{"compound": "SnIn2AgSr", "space_group": "I4mm", "system": "Ag_i (q = 0) center, 25-atom supercell, referenced to the pure elements", "method": "GGA-PBEsol", "E_f [eV]": 1.38}
{"compound": "RuNbTa2", "space_group": "Fm-3m", "system": "Va_Ru (q = 0) center, 32-atom supercell, referenced to the pure elements", "method": "HSE06", "remark": "doubtful: it includes the strain energy of another functional's geometry", "E_f [eV]": 5.55}
{"compound": "D019 Ti3In", "space_group": "P63/mmc", "system": "(10-10) surface, 10.1 Å film", "method": "r²SCAN", "surface energy [J m⁻²]": 1.81}
{"compound": "Sn2Pb3SSe4(100) surface", "space_group": "I4/mmm", "system": "8.5 Å slab", "method": "optPBE-vdW", "ionization potential [eV]": 4.66}
{"compound": "Ba2MgF6", "space_group": "P-3m1", "system": "(10-10) surface, 9.9 Å film", "method": "r²SCAN", "ionization potential [eV]": 6.15}
{"compound": "AlZnTi2(110) surface", "space_group": "P4/mmm", "system": "7.9 Å slab", "method": "MS1", "calculated electronic band gap [eV]": 0.00}
{"compound": "Zn3MgS2TeSe", "space_group": "Pm", "method": "r²SCAN", "bulk modulus B_0 [GPa]": 60}
{"compound": "CoOsBaO6", "space_group": "P312", "system": "H_i (q = 0) center, 27-atom supercell, referenced to the pure elements", "method": "GGA-PBEsol", "E_f [eV]": -0.33}
{"compound": "Sn4Au4Cu3Ag", "space_group": "C2/m", "method": "GGA-PBEsol", "remark": "without LO-TO splitting", "highest phonon wavenumber at q = 0 (without LO–TO splitting) [cm^-1]": 192}
{"compound": "CsCOF3 (caesium trifluoromethoxide)", "space_group": "P2_1/c", "method": "HSE06", "calculated max. energy gap near E_F [eV]": 7.717, "calculated occupied-unoccupied gap [eV]": 7.717}
{"compound": "Co2CaP2", "space_group": "P3_221", "method": "HSE06", "calculated max. energy gap near E_F [eV]": 0.726, "calculated occupied-unoccupied gap [eV]": 0.726}
{"compound": "GaPd6Sr2", "space_group": "C2/m", "method": "BEEF-vdW", "ΔH_f [eV per atom]": -0.62}
{"compound": "Sn2Zn2P3Sb", "space_group": "C2", "system": "Se_Sb center, 1/4 substitution", "method": "r²SCAN", "substitution energy [eV]": -0.21}
{"compound": "full-Heusler Mn2TiGe(110) surface", "space_group": "Fm-3m", "system": "4.1 Å slab", "method": "r²SCAN", "remark": "doubtful", "work function [eV]": 4.03}
{"compound": "MAX-phase AlTi2N", "system": "Bi_Ti center, 1/16 substitution", "method": "PET-MAD-S 1.6 (machine-learned potential)", "substitution energy [eV]": 5.32}
{"compound": "Rh2Ca2SiGeN2", "space_group": "P2_1/m", "method": "HSE03", "calculated electronic band gap [eV]": 0.00}
{"compound": "MoCrCN(11-20) surface", "space_group": "P3m1", "system": "8.3 Å slab", "method": "GGA-PBEsol", "DOS near E_F (about ±0.2 eV) [states/eV per atom]": 0.515}
{"compound": "Y2SiGeO7", "space_group": "P4_3", "method": "LDA", "remark": "doubtful: it includes the strain energy of another functional's geometry", "ΔH_f [eV per atom]": -3.29}
{"compound": "ZnCaGe", "space_group": "P6_3/mmc", "system": "Ni_Zn center, 1/8 substitution", "method": "vdW-DF3-opt1", "DOS near E_F (about ±0.4 eV) [states/eV per atom]": 0.373}
{"compound": "HgPb2S2I2(010) surface", "space_group": "C2/m", "system": "8.9 Å slab", "method": "r²SCAN", "surface energy [J m⁻²]": 0.21}
{"compound": "AgPd4Sc3", "space_group": "R-3m", "system": "Cu_Pd center (next to 3 Ag, 6 Pd and 5 Sc), 1/16 substitution", "method": "r²SCAN", "DOS near E_F (about ±0.4 eV) [states/eV per atom]": 0.562}
{"compound": "Li2SOH2", "space_group": "Pmn2_1", "method": "r²SCAN", "calculated electronic band gap [eV]": 3.77}
{"compound": "BaIr4Si4", "space_group": "I4/m", "system": "(001) surface, 4.1 Å film", "method": "HSE06", "remark": "doubtful", "DOS near E_F (about ±0.2 eV) [states/eV per atom]": 0.471}
{"compound": "IrCuS2(100) surface", "space_group": "C2/m", "system": "17.5 Å slab", "method": "HLE16", "ionization potential [eV]": 4.72}